Simulation summary

1. amorphous In-Zn oxide (In:Zn = 5:1), O atom (bonded to 3 In; 3.39 Å from the defect) at interstitial H (charge -1; as a hydroxyl; nearest metals Zn at 2.5 Å, In at 2.6 Å, In at 2.6 Å, In at 2.7 Å and In at 3.1 Å): HSE06 on r2SCAN geometries (remark: such values missed their lab check; a learned potential made the glass; it may ionize in a larger cell; metals trap two of the electrons, and in HSE06 such forms are almost never as stable as charge +1; includes a lasting rearrangement of the glass) C_Q(¹⁷O) 4.62 MHz
2. hexagonal MoC (P-6m2), cleavage along the (11-20) plane, WC-type phase, cut through a 1.46 Å interlayer gap, Mo and C atoms in the outermost plane of each half: r²SCAN rigid decohesion energy at an opening of 1.05 Å 5.073 J/m2, rigid decohesion energy at an opening of 1.4 Å 6.294 J/m2, rigid decohesion energy at an opening of 1.9 Å 7.211 J/m2, rigid decohesion energy at an opening of 2.6 Å 7.758 J/m2, rigid decohesion energy at an opening of 3.6 Å 8.031 J/m2, unrelaxed cleavage energy at full separation 8.128 J/m2
3. amorphous gallium-zinc oxide (1:5 Ga:Zn), O atom (bonded to 4 Zn; 2.85 Å from the defect) at an O vacancy holding one H (charge +1; as H on metal; the missing O was bonded to 1 Ga and 3 Zn; nearest metals Zn at 1.9 Å, Ga at 2.0 Å, Zn at 2.0 Å, Zn at 2.4 Å and Zn at 3.1 Å): LAK on r2SCAN geometries (remark: such values missed their lab check; a learned potential made the glass; the sign means little, as η is near 1) C_Q(¹⁷O) -3.07 MHz
4. interstitial O near the a-HfO2/a-InGaZn4O7 interface, 1.0 Å deep in the amorphous InGaZn4O7 measured from interface #2, number of bonds: 2 to O for charge +2 e, 2 to Hf and 1 to Zn for charge -2 e: HSE06 (remark: one site in one model; a metastable level; this method missed its lab check) (+2/+1) charge transition level above the VBM of amorphous InGaZn4O7 1.46 eV, conduction band minimum of amorphous InGaZn4O7 minus the (+2/+1) charge transition level 1.01 eV, (+2/+1) charge transition level above the VBM of amorphous HfO2 1.48 eV, conduction band minimum of amorphous HfO2 minus the (+2/+1) charge transition level 4.07 eV
5. hexagonal GaSe (P63/mmc), cleavage along the (0001) plane, β-GaS-type, cleavage through a 3.31 Å gap between atomic layers, both surfaces Se-terminated: r2SCAN+rVV10 traction at a rigid opening displacement of 1.4 Å 0.83 GPa, traction at a rigid opening displacement of 1.9 Å 0.56 GPa, traction at a rigid opening displacement of 2.6 Å 0.30 GPa, traction at a rigid opening displacement of 3.6 Å 0.14 GPa
6. solid Cr(C9H14Si)2 (C9H14Si has SMILES C[Si](C)(C)c1ccccc1), molecular crystal, space group P212121, 4 formula units per primitive cell: rev-vdW-DF2 (remark: this method missed its lab check on differences between like compounds; this functional's sublimation energies depend on the pseudopotentials) energy of sublimation in the static-lattice approximation 122.1 kJ mol⁻¹, sublimation enthalpy at 298 K from the static energy with a −2RT correction 117.2 kJ mol⁻¹, cohesive energy of the crystal relative to unrelaxed molecules 127.2 kJ mol⁻¹, negative of the intramolecular strain energy in the crystal -5.1 kJ mol⁻¹
7. Si dangling bond (three O back bonds) near the SiO2/Si(001) interface (model 4), 3.3 Å into the amorphous SiO2 from interface 1, total charge +1, reaction: Si-H + H on an anion → bare Si + H2: HISS (remark: one path at one site in one model; the same calculation in HSE06 missed its lab check) forward reaction barrier 1.14 eV, reverse barrier 0.32 eV, ΔE_rxn 0.83 eV
8. bare Ir(111), band of the antisymmetric Mo-F stretch of F bonded to Mo (the higher in wavenumber of 2 such; one mode per cell) at the reacting site after the step MoF6 → MoF5* + F*, 1.0 nm² cell: rev-vdW-DF2 (remark: the product may have lower forms) mean internuclear distance r of the bonds taking part in the stretch 1.850 Å
9. zinc blende GaP, Mn_Ga center, charge 0, spin 2, about C3v symmetry, nucleus: Ga with 4 P at 2.33 to 2.36 Å, 3.9 Å from the atom with the most spin, mean of 6 alike: PBEsol on HSE06 geometries (remark: the isotropic part lacks core polarization) ⁶⁹Ga isotropic hyperfine coupling 20.7 MHz, axial hyperfine coupling constant b of ⁶⁹Ga (with A∥ = a + 2b) 1.07 MHz
10. quartz (SiO2) (P3221), C_O–K_i center, M_tot = 2 μ_B at q = +1, M_tot = 1 μ_B at q = 0, metastable state at q = +1: DD-r2SCAN (remark: one vibration describes it poorly; the carrier changes its orbital on the way; such barriers missed their lab check, and real ones can be far lower) ΔE_b for e⁻ capture (Marcus), initial charge state +1 2.43 eV, Marcus barrier for hole capture in charge state 0 0.57 eV
11. pre-reaction complex for the gas-phase abstraction reaction Ga(C2H5)3 + O → Ga(CH3CH)(C2H5)2 + OH, triplet electronic state: ωB97X-D3(BJ) entropy with respect to the infinitely separated reactants (298 K, 1 bar) -98.9 J/(mol K), length of the additional Ga-O bond between the two reactants 1.83 Å, MBO of the extra Ga–O bond between the two reactants 1.01, sum of Hirshfeld charges on the atoms of the first reactant 0.32 e, N_α − N_β on the first reactant fragment 1.04
12. O-site vacancy in 5:1 In:Ta amorphous oxide (cation atomic ratio), E_F at the CBM, referenced to ½O2: DD-PBE0 (remark: a learned potential made the glass; not checked against measurements; single trapped electrons weren't searched, and may be lower in hybrids) σ of the defect formation energy E^f over all sampled sites for q = +2 0.82 eV
13. reaction Al(N(CH3)2)3* → Al(N(CH3)2)2* + N(CH3)2* on Al-terminated θ-CuAl2(001) precovered with 2.2 Me-amd per nm², 1.83 nm² cell, Me-amd: N,N'-dimethylacetamidinate: r2SCAN+rVV10//rev-vdW-DF2 (remark: the same calculation in rev-vdW-DF2 missed its lab check on clean surfaces' barriers; the layer rearranges into a higher form than its reference, and a lower one may exist; the layer has a lower arrangement that the search missed) activation energy from the adsorbed reactant 1.38 eV
14. non-crystalline In–Ga–Zn oxide with [In]:[Ga]:[Zn] = 3:1:2, In atom (neighbours O at 2.12, 2.12, 2.15 and 2.29 Å; H at 2.05 Å; nearest metal Zn at 3.21 Å; 2.05 Å from the defect) at an O vacancy with one H 2.2 Å away (charge 0; as H on metal; the missing O was bonded to 2 In and 1 Ga; the metals nearest to the vacant site are Ga at 1.7 Å, In at 2.0 Å, In at 2.4 Å, Ga at 3.4 Å and Zn at 3.5 Å): HSE06 on r2SCAN geometries (remark: not checked against measurements; a learned potential made the glass; this method's Ga and In couplings were 30 to 70% too small in two measured radicals; the isotropic part lacks core polarization; this form is never the stable one in HSE06) A_iso(¹¹⁵In) 271 MHz, ¹¹⁵In hyperfine interaction along the principal axis of weakest coupling 245 MHz, A_mid(¹¹⁵In) (hyperfine principal value of intermediate magnitude) 250 MHz, principal hyperfine parameter A_ii of ¹¹⁵In (largest in magnitude) 320 MHz
15. isolated Zn adatom at the A step of stepped Ru(0001) (square microfacet): transition-state theory on RPBE with PBEsol's prefactor (remark: the same calculation in r2SCAN+rVV10 missed its lab check on barriers; only a scale, as the barrier is under 3 kT) hop frequency per pathway for crossing the descending step at 100 °C 9.5e+10 s⁻¹, hop frequency per pathway for crossing the descending step at 250 °C 2.2e+11 s⁻¹, hop frequency per pathway for crossing the descending step at 400 °C 3.6e+11 s⁻¹
16. protonolysis channel of the gas-phase RhCl(CO)2 + CH3C(O)OH reaction leading to Rh(CH3C(O)O)(CO)2 + HCl: CCSD(T)//ωB97X-D3(BJ) (remark: the same calculation in ωB97M-V missed its lab check on transition metals' reaction enthalpies) enthalpy change of the reaction at 298 K -48.5 kJ mol⁻¹